{"formula": "Si at the coincidence interface of W(001) with TiN(001)", "case": "substituting on the most open W site, one solute atom per 0.80 nm², matched at 8:9 surface cells, rotated by 45°, TiN strained by -0.2% and -0.2%", "xc": "r2SCAN", "remark": "not checked against measurements; an idealized interface, with no sites tried inside the TiN", "segregation energy from a substitutional site in bulk W (negative if bound) [eV]": -0.41}
{"formula": "gaseous GeMe3(NEt2)", "xc": "PBE0-D3(BJ)", "shortest Ge-C distance (centre to ligand) [Å]": 1.947, "longest Ge-C distance (centre to ligand) [Å]": 1.957, "Ge-N distance (centre to ligand) [Å]": 1.843, "intrinsic atomic orbital charge on the central Ge [e]": 1.10, "Bader charge on the central Ge [e]": 1.76}
{"formula": "zinc-blende BP", "case": "Ti at an interstitial site", "xc": "r2SCAN", "remark": "this charge state isn't settled", "Bader charge of the Ti atom (defect charge +1) [e]": 1.18, "Bader charge of the Ti atom (defect charge 0) [e]": 1.11}
{"formula": "gaseous GeMe(CF3)", "case": "name: methyl(trifluoromethyl)germanium", "xc": "ωB97M-V//ωB97X-D3(BJ)", "change in the cation's energy on relaxing from the neutral's geometry [eV]": -0.50, "change in the anion's energy on relaxing from the neutral's geometry [eV]": -0.13}
{"formula": "a-SiN:H ([H] = 20 at.%, cell composition Si44N62H26)", "case": "reaction Si-H + HF → Si-F + H2 of one molecule with one Si-H bond, single site chosen for low product energy, bond length: 1.49 Å, attacked Si coordination: 1 H + 3 N, leaving H coordination: 1 Si", "xc": "PBE0-D3(BJ) on r²SCAN+rVV10 geometries", "remark": "the same calculation in r2SCAN+rVV10 missed its lab check on reaction energies; the glass is a bond-switching model", "reaction energy (from the free gas and the empty glass, with the by-product removed to the gas, negative if favourable) [eV]": -1.48}
{"formula": "CH3C(CH2)(CH3)N adsorbed on the N-precovered (7.3 nm⁻²), Si-terminated (112) surface of tetragonal MoSi2", "case": "surface cell area 1.24 nm²", "xc": "rev-vdW-DF2", "remark": "the surface itself rearranges; the layer rearranges into a higher form than its reference, and a lower one may exist; the layer has a lower arrangement that the search missed; may include a further rebuilding of the surface", "shortest bond from adsorbate C to surface Si [Å]": 1.90, "shortest bond from adsorbate N to surface Si [Å]": 1.73, "longest C-C bond length within the adsorbate [Å]": 1.55, "C-N bond length within the adsorbate [Å]": 1.49}
{"formula": "non-crystalline InGaZnO4 formed by cooling at 270 kelvin per picosecond", "case": "O atom (bonded to 2 In and 2 Zn; to 2 In and 1 Zn without the defect; 2.51 Å from the defect) at interstitial H (charge -1; as H on metal; nearest metals Zn at 1.7 Å, In at 2.0 Å, Zn at 2.1 Å, Ga at 2.7 Å and Ga at 3.4 Å)", "xc": "r2SCAN", "remark": "such values missed their lab check; a learned potential made the glass; usually not the lowest form at this charge", "quadrupole coupling C_Q of ¹⁷O [MHz]": 2.46, "field-gradient asymmetry η": 0.63}
{"formula": "Si site occupied by Al in a stack of amorphous SiO2 between two W(110) contacts with an extra 1.8 O per nm²", "case": "in amorphous SiO2, 3.0 Å from the outermost electrode layer at interface 1, site with 4 O nearest neighbours, areal density 8.8×10¹³ cm⁻²", "xc": "HSE06", "remark": "one site in one model; includes another atom's leaving its site", "number of Bader electrons that the electrode gains from the defect": -0.49, "Bader charge of the Al atom [e]": 2.58}
{"formula": "reaction HMe-amd* → Me-amd* + H* on Ir(111)", "case": "HMe-amd: N,N'-dimethylacetamidine, Me-amd: N,N'-dimethylacetamidinate", "xc": "optB88-vdW//rev-vdW-DF2", "remark": "the same calculation in rev-vdW-DF2 missed its lab check", "activation barrier from the adsorbed reactant [eV]": 0.62, "energy of the transition state relative to the gas-phase reactant [eV]": -1.56}
{"formula": "a-In-Zn-O (cation ratio In:Zn = 5:1)", "case": "In atom (bonded to 5 O; 3.26 Å from the defect) at interstitial H (charge +1; as a hydroxyl; nearest metals Zn at 2.6 Å, In at 2.7 Å, Zn at 2.8 Å, In at 2.9 Å and In at 3.2 Å)", "xc": "HSE06 on r²SCAN geometries", "remark": "such values missed their lab check, which had only other elements; a learned potential made the glass", "quadrupole coupling C_Q of ¹¹⁵In [MHz]": -272}
{"formula": "previously adsorbate-free (100) face of MgO loaded with 2.8 HBr per square nanometer", "case": "reaction HBr(g) → HBr(surface, split or whole), 1.41 nm² surface cell", "xc": "rev-vdW-DF2//r²SCAN+rVV10", "remark": "not checked against measurements; a rebuilt layer, which a real surface needn't reach", "mean reaction energy (from zero up to this coverage) [eV]": -1.23, "mean reaction energy (from 0.7 per nm² up to this coverage) [eV]": -1.22}
{"formula": "a 3-layer stack of InSe in AbbA BaaB AbbA stacking", "case": "sites lettered from the bottom, anions in capitals", "xc": "HSE06-D3(BJ) on r²SCAN+rVV10 geometries", "remark": "not checked against measurements", "electrostatic potential step (vacuum above minus below) [mV]": 0.0, "out-of-plane 2D polarization (positive upward) [pC/m]": 0.000}
{"formula": "cyclo[C(CH2CH3)CH2CH2CH2CHCH]_ads → cyclo[C(CH2CH3)CH2CH2CHCHCH]_ads + H_ads at the molybdenum (321) surface", "xc": "harmonic transition-state theory on optB88-vdW//rev-vdW-DF2", "remark": "the same calculation in rev-vdW-DF2 missed its lab check on barriers", "log10 of the forward rate constant in s⁻¹ (200 °C)": 6.7, "log10 of the forward rate constant in s⁻¹ (300 °C)": 7.7, "log10 of the forward rate constant in s⁻¹ (400 °C)": 8.5, "log10 of the backward rate constant in s⁻¹ (300 °C, per site at unit coverages)": 3.3}
{"formula": "step in which adsorbed BH3 and adsorbed Cl react to give adsorbed BH2 and adsorbed HCl on Ru(0001)", "xc": "harmonic transition-state theory on RPBE//rev-vdW-DF2", "remark": "no saddle, and the path may rise further", "log10 of the forward rate constant in s⁻¹ (200 °C, per site at unit coverages)": -5.0, "log10 of the forward rate constant in s⁻¹ (300 °C, per site at unit coverages)": -1.4, "log10 of the forward rate constant in s⁻¹ (400 °C, per site at unit coverages)": 1.2, "log10 of the backward rate constant in s⁻¹ (300 °C, per site at unit coverages)": 13.1}
{"formula": "S-site As in free-standing 1T-PtS2 single layer", "xc": "dielectric-dependent range-separated hybrid r²SCAN", "highest stable charge [e]": 1, "lowest stable charge [e]": -1}
{"formula": "one Ar atom on free-standing monolayer h-BN with a divacancy", "case": "TS geometry for crossing the membrane", "xc": "HSE06-D3(BJ) on r²SCAN+rVV10 geometries", "remark": "bonds of the sheet break open", "calculated gap between the filled and empty levels at Γ (in a periodic sheet of 70 atoms) [eV]": 3.58}
{"formula": "theta-Al2O3", "case": "interstitial F diffusion, path: the lowest for long-range travel along one line, charge -1", "xc": "r2SCAN", "remark": "not checked against measurements", "migration barrier at a hydrostatic volume change of -1.5% [eV]": 0.599, "migration barrier at a hydrostatic volume change of +1.5% [eV]": 0.699, "migration barrier at -2% biaxial strain in the (001) plane [eV]": 0.588, "migration barrier at +2% biaxial strain in the (001) plane [eV]": 0.752, "migration barrier at -1% strain under uniaxial stress along [100] [eV]": 0.538, "migration barrier at +1% strain under uniaxial stress along [100] [eV]": 0.760}
{"formula": "rearranged F-bearing amorphous HfO2 surface in which 3.3 O atoms per nm² have each been replaced by 2 F", "case": "reaction O(surface) + 2 HF(g) → 2 F(surface) + H2O(g), 1.20 nm² surface cell", "xc": "RPA@PBEsol//r²SCAN+rVV10", "remark": "not checked against measurements; a rebuilt layer, which a real surface needn't reach; one patch of a glass that a learned potential made; the slab may be too thin", "mean reaction energy (from zero up to this coverage) [eV]": -1.41}
{"formula": "reaction Ru(EtCp)2(g) + SiH3CH3(g) → RuSi(s) + 2 cyclo[C(CHCH3)CHCHCHCH](g) + 1/7 cyclo[C(CCH2)CHCHCHCH](g) + 25/7 H2(g)", "xc": "rev-vdW-DF2", "remark": "this method missed its lab check, putting depositions too far uphill", "electronic reaction energy [eV]": 2.25, "reaction free energy with each gas at 1 bar (200 °C) [eV]": -0.75, "reaction free energy with each gas at 1 bar (300 °C) [eV]": -1.26, "reaction free energy with each gas at 1 bar (400 °C) [eV]": -1.78}
{"formula": "neutral loss of H2O on electron ionization of gaseous GeCl2(OH2) (products: GeCl2⁺ + H2O + 2 e⁻)", "xc": "ωB97M-V//ωB97X-D3(BJ)", "remark": "not checked against measurements", "thermochemical threshold energy at 0 K [eV]": 10.68}
{"formula": "the reaction NH3* + F* → NH2* + HF* on Rh(111) precovered with 6.0 N per nm²", "case": "1.01 nm² cell", "xc": "optB88-vdW//rev-vdW-DF2", "remark": "the same calculation in rev-vdW-DF2 missed its lab check on clean surfaces' barriers; the layer has a lower arrangement that the search missed", "energy of the transition state less that on the clean surface, both relative to the gas [eV]": 0.21}
{"formula": "amorphous InGaZnO_x (In/Ga/Zn molar ratio 2/1/2)", "case": "In atom (bonded to 6 O at 2.05 to 2.63 Å), quenched, defect-free, sample ID 3", "xc": "HSE06 on r²SCAN geometries", "remark": "such values missed their lab check, which had only other elements; a learned potential made the glass", "quadrupole coupling C_Q of ¹¹⁵In [MHz]": -282}
{"formula": "YRh5", "sg": "P6/mmm", "xc": "TASK", "remark": "not checked against measurements; the lattice has imaginary phonons at 295 K in one or more functionals", "Fermi surface area summed over both spins [Å⁻²]": 41.6, "mean Fermi velocity [×10⁵ m/s]": 4.65, "density of states at the Fermi level [states/(eV atom)]": 1.10}
{"formula": "α-cristobalite SiO2(101) with 4.9 single silanols per nm²", "case": "C atom (in C8H8O2Ru; bonded to 2 H and 2 C; one of 2 alike) of the adsorbed product of the step Ru(chd)(CO)3 → Ru(chd)(CO)2* + CO (chd = 1,3-cyclohexadiene), coverage 0.61 per nm²", "xc": "PBEsol ΔSCF on r²SCAN+rVV10 geometries", "remark": "not checked against measurements; the product may have lower forms", "core-level C 1s binding-energy shift (relative to C bonded to 2 H and 2 C in gaseous Ru(chd)(CO)3) [eV]": -0.58}